DFT results

Crystal, Symmetry, Functional, Volume per atom [A^3/atom]
B₃P₂Sb, "P3m1, trigonal", LDA, 13.4